Hg5Te4Se (I-4, tetragonal) / DFT-HSE06 / calculated band gap E_g: 0.0 eV
AgScSe2 (P3m1, trigonal) / TASK / calculated band gap E_g: 1.9 eV
KBO2 (R-3c) / DFT-HSE06 / calculated band gap E_g: 6.0 eV
Sr3As4 (Fdd2, orthorhombic) / DD-RSH-CAM with spin-orbit coupling / calculated band gap E_g: 1.2 eV